{"formula": "bare alpha-Al2O3 (1-102)", "case": "O atom (bonded to H and C, and to Al of the surface; donating an H bond to O) of intact adsorbed MeOH, adsorbate coverage of 0.82 per nm²", "xc": "HSE06 ΔSCF on r2SCAN+rVV10 geometries", "O 1s binding energy (referenced to the vacuum level of the adsorbate-free surface, calibrated to one measured line) [eV]": 538.67, "ΔBE(O 1s) vs. the substrate peak [eV]": 2.76}
{"formula": "dried amorphous SiO2 surface with strained, exposed Si and a free OH density of 1.4 nm⁻²", "case": "surface O atom (bonded to 2 Si, and to Zr of the adsorbate; 0.6 Å below the adsorbate-free surface's top heavy atom) beside intact adsorbed ZrCp(NMe2)3, adsorbate coverage of 0.69 per nm²", "xc": "PBEsol ΔSCF on r2SCAN+rVV10 geometries", "remark": "its lab check passed, but had no case like this; one small patch, and a learned potential made the glass; the surface is metastable, as it has a lower form; partly dissociated, with a bond stretched by over 18%; at best metastable, as a reacted form is lower", "O 1s binding energy (referenced to the vacuum level of the adsorbate-free surface, calibrated to one measured line) [eV]": 537.15, "ΔBE(O 1s) vs. the substrate peak [eV]": -1.03}
{"formula": "hydroxylated (-111) facet of m-HfO2 bearing 2.3 terminal and 2.3 bridging OH groups plus 2.3 adsorbed H2O per nm²", "case": "surface O atom (bonded to Hf, and to Si of the adsorbate; accepting an H bond from O; 0.3 Å below the adsorbate-free surface's top heavy atom) beside the adsorbed product of the step O-H* + SiH(NMe2)3 → O-SiH(NMe2)2* + HNMe2, adsorbate coverage of 0.76 per nm²", "xc": "HSE06 ΔSCF on r2SCAN+rVV10 geometries", "remark": "its lab check passed, but had no case like this; the product may have lower forms", "O 1s binding energy (referenced to the vacuum level of the adsorbate-free surface, calibrated to one measured line) [eV]": 535.42, "ΔBE(O 1s) vs. the substrate peak [eV]": 0.70}